First-principles data

| Formula | Space group | Functional | Result |
|---|---|---|---|
| orthorhombic YAsS3 | Ama2 | r2SCAN+rVV10 | C44 28.5 GPa; C55 8.6 GPa; C66 12.8 GPa |
| orthorhombic C4H12Si | Pnma | r2SCAN+rVV10 | slope of Eg versus pressure 315 meV/GPa; calculated dE_g/d ln V -2.02 eV; calculated derivative of the smallest direct gap with respect to ln V -2.02 eV; incompressibility K 6.4 GPa |
| monoclinic C12H17OP | P21 | r2SCAN+rVV10 | mean Bader charge on carbon atoms -0.17 e; mean Bader charge on hydrogen atoms 0.03 e; mean Bader charge on phosphorus atoms 3.05 e; mean Bader charge on oxygen atoms -1.52 e |
| orthorhombic RbMoO6I | Pna21 | r2SCAN meta-GGA | energy separation between the two highest valence bands 0.00 eV |